Rb2As2Cl3F5 (space group P1)
functional: WC
remark: doubtful: it includes the strain energy of another functional's geometry
ΔE_f: -1.92 eV/atom

TlMgSbCl6 (space group P312)
functional: rMS-RPBEl
ΔE_f: -1.17 eV/atom

Tl2AgAsTe2 (space group I-4m2)
functional: r²SCAN
ΔE_f: -0.09 eV/atom

Al2Zn4Ba2SiGe (space group Amm2)
functional: PET-OMat-S (machine-learned potential)
ΔE_f: -0.30 eV/atom

BaSr2S3 (space group P-3m1)
functional: r²SCAN
ΔE_f: -2.44 eV/atom

ScHfB4 (space group P6/mmm)
functional: revTPSS
ΔE_f: -1.03 eV/atom

WB2 (space group Pmmn)
functional: r²SCAN
ΔE_f: -0.36 eV/atom

CdCaSrBa2 (space group P4/mmm)
functional: optB86b-vdW
remark: doubtful: it includes the strain energy of another functional's geometry
ΔE_f: 0.02 eV/atom

NiScGe (space group P-62m)
functional: GGA-PBEsol
ΔE_f: -0.84 eV/atom

LaYPd2 (space group P4/mmm)
functional: r2SCAN+SOC
ΔE_f: -0.83 eV/atom

Pd2GeSb (space group Pmc2_1)
functional: vdW-DF-cx
remark: doubtful: it includes the strain energy of another functional's geometry
ΔE_f: -0.33 eV/atom

PtAgNaBr6 (space group P312)
functional: HSE
ΔE_f: -0.73 eV/atom

chalcopyrite-type ZnGeP2
functional: r²SCAN
ΔE_f: -0.29 eV/atom
lab value: formation enthalpy -96.7 kJ/mol, or -0.251 eV/atom

Ga2Al2AsSb3 (space group Pmm2)
functional: HSE
ΔE_f: -0.31 eV/atom

PbHg2GeP4 (space group I-4)
functional: LDA
ΔE_f: 0.08 eV/atom

PbRhHfLi (space group F-43m)
functional: PET-OMAD-S (machine-learned potential)
ΔE_f: -0.47 eV/atom

ordered TiGa0.5Al0.5 (space group Fm-3m)
functional: MS-B86bl
ΔE_f: -0.31 eV/atom

pyrite-type SiN2
functional: PET-OMAD-S (machine-learned potential)
ΔE_f: -0.76 eV/atom

Ga2SrO4 (space group C2)
functional: MACE-MPA-0 (machine-learned potential)
ΔE_f: -2.38 eV/atom

CdGaSbS (space group R3m)
functional: HSE
ΔE_f: -0.49 eV/atom

ScTa5 (space group Cmmm)
functional: PET-OMAD-S (machine-learned potential)
ΔE_f: 0.11 eV/atom

ordered Ga0.2Al0.8N (space group I-4)
functional: LDA
remark: doubtful: it includes the strain energy of another functional's geometry
ΔE_f: -1.54 eV/atom

RuZrK2O6 (space group Fm-3m)
functional: r²SCAN
remark: doubtful: a missing or small moment may come from starting with too little spin, or none
ΔE_f: -2.10 eV/atom

Ni3AuIn4 (space group Im-3m)
functional: r2SCAN-L
ΔE_f: -0.03 eV/atom